First-principles data

## C2H14N2Nd2O16S4 in P21/c
r²SCAN+rVV10 shifted to the HSE06 gap results
refractive index extrapolated to infinite wavelength: 1.65
high-frequency relative permittivity: 2.72
index of refraction n for 589 nm light: 1.66
long-wavelength refractive-index anisotropy: 0.066
birefringence at 589 nm: 0.070
Abbe number (ν_d): 62

## V6O11F in #6
r²SCAN+U shifted to the HSE06 gap results
refractive index extrapolated to infinite wavelength: 3.05
high-frequency relative permittivity: 9.30
index of refraction n for 589 nm light: 2.39
long-wavelength refractive-index anisotropy: 0.656
birefringence at 589 nm: 0.610
optical absorption edge at 1 μm⁻¹ (direct transitions only): 1.33 eV

## C12H22N4O10 in #2
r²SCAN+rVV10 shifted to the HSE06 gap results
refractive index extrapolated to infinite wavelength: 1.61
high-frequency relative permittivity: 2.59
index of refraction n for 589 nm light: 1.63
long-wavelength refractive-index anisotropy: 0.156
birefringence at 589 nm: 0.165
Abbe number (ν_d): 52

## Ge3AsP2 in #12
r²SCAN+rVV10 shifted to the HSE06 gap results
refractive index extrapolated to infinite wavelength: 3.41
high-frequency relative permittivity: 11.6
index of refraction n for 589 nm light: 3.94
long-wavelength refractive-index anisotropy: 0.030
birefringence at 589 nm: 0.374
optical absorption edge at 1 μm⁻¹ (direct transitions only): 1.58 eV